First-principles data

Within PET-OMat-S (machine-learned potential), Zr5Ta (P-62m) is found to have an E_form of 0.10 eV atom⁻¹.